According to HSE06 hybrid DFT, O3S (Ama2) has a calculated least direct gap of 6.66 eV.
At the r2SCAN meta-GGA level, Br3RbZn (Pm-3m) shows a density of 4.48 g/cm³, an energy above competing phases of 102 meV/atom and a cohesive energy of 2.60 eV/atom.
At the GGA-PBE level, F2La (Fm-3m) shows a formation energy of -3.5 eV/atom.
At the r2SCAN+U level, Fe4MoO8 (P63mc) shows a volume of 11 Å³/atom.
At the GGA-PBE level, Co2Te4Th3 (I-42d) shows a formation energy of -0.9 eV/atom.
According to HSE06 hybrid DFT, WXe2Cl6 (Fm-3m) has a calculated least direct gap of 2.78 eV.
According to HSE06+D3, As2Se2S (Cm) has a formation energy of -0.1 eV/atom.
At the r2SCAN meta-GGA level, Li2CuMn3O8 (Cm) shows a volume of 10 Å³/atom.
At the GGA-PBE level, CoTi3 (Pm-3n) shows a formation energy of -0.1 eV/atom.
At the r2SCAN meta-GGA level, UPuO4 (P4/mmm) shows a formation energy of -3.7 eV/atom.
According to r2SCAN meta-GGA, KLiMoO4 (Cc) has a formation energy of -2.3 eV/atom.
At the r2SCAN meta-GGA level, Na2NpO4 (Cmmm) shows a shear modulus of 28 GPa and a Young's modulus of 69 GPa.
At the r2SCAN meta-GGA level, F6LiMgZr (P312) shows a calculated band gap of 0.8 eV.
At the r2SCAN+U level, BaCoF6Rb (F-43m) shows a density of 4.87 g/cm³ and an energy above competing phases of -6 meV/atom.
According to r2SCAN meta-GGA, Cu5Na2S5 (P3m1) has a net magnetic moment of 0.0 μB/atom.
According to r2SCAN meta-GGA, NbO4Ru (Pc) has a volume of 11 Å³/atom.
According to r2SCAN+rVV10, MnNbO6Pb2 (P1) has a lead of parallel spins over the best other order of -12 meV per magnetic atom.
According to r2SCAN meta-GGA, Fe3Co2RhSi2 (P-4m2) has a formation energy of -0.4 eV/atom.
At the r2SCAN+U level, MgTiMo2O6 (Imm2) shows a volume of 12 Å³/atom.
At the r2SCAN meta-GGA level, B2CrW (Amm2) shows a density of 11.21 g/cm³, an energy above competing phases of -1 meV/atom, a cohesive energy of 6.36 eV/atom and a states at Fermi level of 0.52 per eV per atom.
According to r2SCAN meta-GGA, Gd2RhTl8 (P4/mmm) has a volume of 26 Å³/atom.
According to HSE06 hybrid DFT, FeRbSe2 (I-4m2) has a calculated least direct gap of 1.83 eV and a density of 4.46 g/cm³.
According to vdW-DF3-opt2, B2Se2S (Cmcm) has a formation energy of -0.1 eV/atom.
At the r2SCAN meta-GGA level, CuMnF5 (C2/c) shows a net magnetic moment of 0.4 μB/atom.
According to r2SCAN+D4, AlLi2NbO5 (P4/nmm) has a formation energy of -2.9 eV/atom.
At the r2SCAN meta-GGA level, IrPtRh2 (P-3m1) shows a net magnetic moment of 0.0 μB/atom.
According to r2SCAN linear response, Heusler Co2HfSn (Fm-3m) (transition: Curie) has a mean-field Curie temperature by linear response of 840 K, a Curie-Weiss temperature by linear response of 840 K, a magnon bandwidth by linear response of 1007 meV and a spin-wave stiffness by linear response of 790 meV Å². Experimentally, it has a Curie-Weiss temperature of 420 K (L2_1).
At the r2SCAN meta-GGA level, ScBe2Si2 (I4/mmm) shows a formation energy of -0.2 eV/atom.
According to r2SCAN+D4, H6Si2Te (Pnn2) has a density of 2.06 g/cm³ and an energy above competing phases of 8 meV/atom.
At the GGA-PBE level, CuMn2Se4Sn (I-42m) shows a net magnetic moment of 0.0 μB/atom.
At the r2SCAN meta-GGA level, CeNb3O9 (C2/m) (remark: the magnetic order is undecided) shows a net magnetic moment of 0.0 μB/atom.
According to r2SCAN+rVV10, HfMgN2 (I41/amd) has a density of 8.65 g/cm³, an energy above competing phases of -158 meV/atom and a cohesive energy of 6.27 eV/atom.